DFT results

r2SCAN meta-GGA predicts that TlCr3Se5 in C2/m has a 6s orbital population per Tl atom (occupied states) of 1.9, a barycentre of the filled part of the Tl 6s band referenced to the valence band edge Ev of -5.21 eV, a 6p orbital population per Tl atom (occupied states) of 0.9, a 3d orbital population per Cr atom (occupied states) of 4.7, a barycentre of the filled part of the Cr 3d band referenced to the valence band edge Ev of -2.36 eV and a 4p orbital population per Se atom (occupied states) of 4.6.